rev-vdW-DF2 run on substitutional C at a site 0.3 Å below the Ru(10-11) surface, structural relaxation displaces carbon from the site finished: height of C relative to the top atomic plane of the clean surface = 0.26 Å, deviation of the carbon atom from the regular lattice position = 1.92 Å, shortest C–Ru distance = 1.95 Å, atoms-in-molecules (AIM) charge of carbon = -0.65 e, largest atomic displacement in the host lattice = 0.13 Å
rev-vdW-DF2 run on substitutional C at a site 4.5 Å below the Pd(111) surface, structural relaxation displaces carbon from the site finished: height of C relative to the top atomic plane of the clean surface = -3.34 Å, deviation of the carbon atom from the regular lattice position = 2.01 Å, shortest C–Pd distance = 1.97 Å, atoms-in-molecules (AIM) charge of carbon = -0.23 e, largest atomic displacement in the host lattice = 0.09 Å
rev-vdW-DF2 run on C_Si in TaSi2(10-12) (Si termination, depth 1.9 Å), structural relaxation displaces carbon from the site finished: height of C relative to the top atomic plane of the clean surface = -0.76 Å, deviation of the carbon atom from the regular lattice position = 1.17 Å, shortest C–Si distance = 1.95 Å, shortest C–Ta distance = 2.19 Å, atoms-in-molecules (AIM) charge of carbon = -1.84 e, largest atomic displacement in the host lattice = 0.14 Å
rev-vdW-DF2 run on atomic C adsorbate on the CoSi (100) facet terminated by both Co and Si, 1.3 C/nm², most stable site finished: height of C relative to the top atomic plane of the clean surface = -0.12 Å, shortest C–Si distance = 1.81 Å, shortest C–Co distance = 1.96 Å, atoms-in-molecules (AIM) charge of carbon = -1.77 e
rev-vdW-DF2 run on C at a subsurface interstitial site of Si-terminated CoSi2(111), C areal density 2.0 nm⁻², energetically preferred site in the top 2.58 Å of the solid finished: height of C relative to the top atomic plane of the clean surface = -0.27 Å, shortest C–Co distance = 1.82 Å, shortest C–Si distance = 1.83 Å, atoms-in-molecules (AIM) charge of carbon = -1.54 e
rev-vdW-DF2 run on the transition state for diffusion of C into the Si-terminated IrSi(011) surface, axes b < a < c, 1.3 C atoms/nm², between its most stable site up to 2.15 Å deep and that 2.15 to 4.3 Å deep (remark: a whole plane shifted sideways, so it may depend on the slab's size) finished: height of C relative to the top atomic plane of the clean surface = -4.48 Å, shortest C–Si distance = 1.78 Å, shortest C–Ir distance = 1.89 Å, atoms-in-molecules (AIM) charge of carbon = -1.05 e
rev-vdW-DF2 run on substitutional C at the Si site 1.4 Å below the Si-terminated (011) surface of MnP-type RhSi, unit cell with b < a < c, C leaves the site during geometry optimization finished: height of C relative to the top atomic plane of the clean surface = -0.52 Å, deviation of the carbon atom from the regular lattice position = 0.88 Å, shortest C–Rh distance = 2.03 Å, shortest C–Si distance = 2.12 Å, atoms-in-molecules (AIM) charge of carbon = -0.73 e, largest atomic displacement in the host lattice = 0.24 Å
rev-vdW-DF2 run on atomic carbon occupying a subsurface interstice of aluminum/cobalt-terminated CoAl(110), C areal density 1.5 nm⁻², energetically preferred site in the top 2.15 Å of the solid finished: height of C relative to the top atomic plane of the clean surface = -0.90 Å, shortest C–Co distance = 1.85 Å, shortest C–Al distance = 1.99 Å, atoms-in-molecules (AIM) charge of carbon = -1.51 e
rev-vdW-DF2 run on single C-for-Ti substitution 0.2 Å under the mixed Si–Ti termination of Ti5Si3(0001), structural relaxation displaces carbon from the site finished: height of C relative to the top atomic plane of the clean surface = -1.41 Å, deviation of the carbon atom from the regular lattice position = 2.26 Å, shortest C–Ti distance = 2.05 Å, atoms-in-molecules (AIM) charge of carbon = -1.65 e, largest atomic displacement in the host lattice = 0.39 Å
rev-vdW-DF2 run on C in place of one N atom in the top plane of the TiN(100) surface (remark: run without spin, though it may be magnetic) finished: height of C relative to the top atomic plane of the clean surface = 0.05 Å, deviation of the carbon atom from the regular lattice position = 0.05 Å, shortest C–Ti distance = 2.12 Å, atoms-in-molecules (AIM) charge of carbon = -1.71 e, largest atomic displacement in the host lattice = 0.02 Å
rev-vdW-DF2 run on C at a subsurface interstitial site of Si-terminated Mo3Si(110), 1.5 C/nm², most stable site at a depth of 2.15–4.3 Å finished: height of C relative to the top atomic plane of the clean surface = -3.89 Å, shortest C–Si distance = 1.77 Å, shortest C–Mo distance = 1.95 Å, atoms-in-molecules (AIM) charge of carbon = -1.76 e
rev-vdW-DF2 run on C in place of one N atom 0.8 Å below the N-terminated ε-TaN(10-11) surface finished: height of C relative to the top atomic plane of the clean surface = -0.75 Å, deviation of the carbon atom from the regular lattice position = 0.10 Å, shortest C–Ta distance = 2.08 Å, atoms-in-molecules (AIM) charge of carbon = -1.59 e, largest atomic displacement in the host lattice = 0.07 Å